DFT results

According to r2SCAN+rVV10, a polar o-phase (Pca21) ZrO<sub>2</sub> (011) film with 8 layers of metal ions and vacuum on both sides (bulk P along [001], 2 surface oxygen per face per 38 Å² cell replaced, each by 2 fluorine atoms) (remark: the same calculation in HSE06 missed its lab check; it may have no barrier to the lower form; only metastable; the k-mesh can miss a band edge) has an ionisation energy (from the bulk band edge, polarization's positive face) of 8.80 eV and an ionisation energy (from the bulk band edge, polarization's negative face) of 10.26 eV.